First-principles data

diamond cubic Si [Fd-3m], Y on Si's site, charge 0, spin 1/2, about C1 symmetry, nucleus: Si with 4 Si at 2.35 to 2.36 Å, 5.32 Å from the atom with the most spin by DD-PBE0 on HSE06 geometries (remark: sensitive to the k-mesh; the isotropic part lacks core polarization) => A_iso(²⁹Si) -26.6 MHz, axial component b of the ²⁹Si hyperfine tensor (A∥ = a + 2b) -3.10 MHz